We ran BEEF-vdW against the same mixture on HfReTc (Imma) (compare: mixture) and found that its energy in BEEF-vdW above the mixture of its competing phases is 38 meV per atom. We ran BEEF-vdW against the same mixture on KY₃Zn₄Te₂ (R-3m) (compare: mixture) and found that its energy in BEEF-vdW above the mixture of its competing phases is 33 meV per atom. When BaZn (Pm-3m) (compare: mixture) is calculated with BEEF-vdW against the same mixture, the energy in BEEF-vdW above the mixture of its competing phases is -43 meV per atom. We ran BEEF-vdW against the same mixture on ZrBe₂H (P-6m2) (compare: mixture) and found that its energy in BEEF-vdW above the mixture of its competing phases is 75 meV per atom.